Calculated properties

Zn4P6N12O (I-43m), In substituting for Zn (In_Zn), site fraction 1/8 by GW (G₀W₀@r2SCAN) → theoretical largest gap near EF 1.784 eV, theoretical highest occupied to lowest unoccupied eigenvalue gap 1.757 eV
TaInMn2O6 (R3), N substituting for O (N_O) (site 1 of 2), site fraction 1/24 by GW (G₀W₀@r2SCAN) → theoretical largest gap near EF 2.878 eV, theoretical highest occupied to lowest unoccupied eigenvalue gap 2.878 eV
CdCu2SiS2Te2 (C2), I substituting for Te (I_Te), site fraction 1/8 by r2SCAN+D3(BJ)-ATM → theoretical largest gap near EF 0.718 eV, theoretical highest occupied to lowest unoccupied eigenvalue gap 0.000 eV
Ga5Al2N7 (Imm2), As substituting for N (site 4 of 4), 7.14% As by evGW0@r2SCAN → theoretical largest gap near EF 2.209 eV, theoretical highest occupied to lowest unoccupied eigenvalue gap 2.209 eV
AuLaO3 (P21/m) by HSE12 → theoretical largest gap near EF 3.923 eV, theoretical highest occupied to lowest unoccupied eigenvalue gap 3.923 eV
Cr2GaRbO8 (C2/m), vanadium substituting for Cr, site fraction 1/6 by DSH → theoretical largest gap near EF 4.726 eV, theoretical highest occupied to lowest unoccupied eigenvalue gap 4.726 eV, net spin magnetisation per cell 1 μB, maximum atom-resolved spin moment 0.819 μB
Zn3S2Se (P63mc), Cd substituting for Zn (Cd_Zn) (next to 3 S and 1 Se), site fraction 1/24 by hybrid DFT (HSE06) → theoretical largest gap near EF 2.666 eV, theoretical highest occupied to lowest unoccupied eigenvalue gap 2.666 eV
ordered In0.75Al0.25P0.25As0.75 (Pmm2), Ga substituting for Al (Ga_Al), site fraction 1/4 by HSE12 → theoretical largest gap near EF 1.197 eV, theoretical highest occupied to lowest unoccupied eigenvalue gap 1.197 eV
Bi2O2Se (bismuth oxyselenide) (I4/mmm) by DFT (LDA) → theoretical largest gap near EF 0.340 eV, theoretical highest occupied to lowest unoccupied eigenvalue gap 0.340 eV
HfSnS3Se (P-1) by r2SCAN+D3(BJ)-ATM → theoretical largest gap near EF 0.789 eV, theoretical highest occupied to lowest unoccupied eigenvalue gap 0.789 eV
ordered In0.125Ga0.875Te0.375Se0.625 (P3m1) by mBEEF → theoretical largest gap near EF 0.817 eV, theoretical highest occupied to lowest unoccupied eigenvalue gap 0.817 eV
BaSbAsO6 (P312), neutral missing O atom (v_O), supercell size: 27 atoms by hybrid DFT (HSE06) → theoretical largest gap near EF 3.510 eV, theoretical highest occupied to lowest unoccupied eigenvalue gap 3.510 eV
GaNbO4 (gallium orthoniobate) (I41md) by DFT (PBEsol) → theoretical largest gap near EF 1.877 eV, theoretical highest occupied to lowest unoccupied eigenvalue gap 1.877 eV
HfCuTlS3 (Cmcm), Zr substituting for Hf (Zr_Hf), site fraction 1/6 by CAM-B3LYP → theoretical largest gap near EF 4.313 eV, theoretical highest occupied to lowest unoccupied eigenvalue gap 4.313 eV
ordered Ga0.75Al0.25P0.75Sb0.25 (Amm2), Sn substituting for Al (Sn_Al), site fraction 1/4 by hybrid DFT (HSE06) → theoretical largest gap near EF 0.670 eV, theoretical highest occupied to lowest unoccupied eigenvalue gap 0.000 eV
AlGaScN3 (Cmc21) by DFT (r2SCAN) → theoretical largest gap near EF 3.351 eV, theoretical highest occupied to lowest unoccupied eigenvalue gap 3.351 eV